Calculated properties

AlLu3O (Pm-3m, no. 221)
functional: MACE-MPA-0 (machine-learned potential)
remark: without LO-TO splitting
highest optical phonon frequency at Γ: 290 cm⁻¹

N2OScTa (P4mm, no. 99)
functional: DFT (LDA)
remark: without LO-TO splitting
highest optical phonon frequency at Γ: 743 cm⁻¹